Simulation summary

At the r2SCAN+rVV10 level, Pb3Zr2TiO12 in P2/c shows a ΔEf of -2.32 eV/atom.
According to r2SCAN meta-GGA, Zn4Ti3Ge3O16 in P1 has a static dielectric constant κ of 18.8.
According to r2SCAN meta-GGA, Pt5SiSb in P4/mmm has a theoretical density of 16.55 g/cm^3, an E_coh per atom of 5.53 eV/atom and a density of states at the Fermi level of 0.43 per eV per atom.
According to BEEF-vdW, on RPBE's structures, the (100) surface of Ti7MoN8 in Fm-3m has a ΔE_ads of Cl* (DFT, BEEF-vdW) of -1.64 eV.
At the r2SCAN meta-GGA level, the (102) surface of Ti2GeSi3 in Amm2 shows a surface energy γ of 1.41 J/m2.
According to G0W0@r2SCAN (with r2SCAN's spin-orbit coupling added), BaPb3S4 in Pm-3m has a calculated minimum direct band gap (G0W0+SOC) of 0.81 eV and a calculated minimum direct gap minus fundamental gap from G0W0 with spin-orbit coupling of 0.00 eV.
At the r2SCAN meta-GGA level, SnSb2O3(TeO3) in C2/m shows a magnetic moment per atom of 0.00 μB per atom.
According to r2SCAN+rVV10, Yb6Ga2As2Se5 in R-3m has a ΔEf of -1.78 eV/atom.
According to HSE06 hybrid DFT, Mg3Rh2F12 in P-421m has a calculated direct band gap of 3.38 eV.
At the GLLB-SC level, Bi3AsTe3 in P2_1/m shows a calculated minimum direct gap minus fundamental gap from GLLB-SC of 0.13 eV.
According to HSE06 hybrid DFT, Ba4Zn4Ge19 in I-42m has a calculated VBM–CBM gap of 0.00 eV.
At the r2SCAN meta-GGA level, the (001) surface of Sr5Ir4As4Br2F4 in I4/mmm shows a surface energy γ of 0.08 J/m2.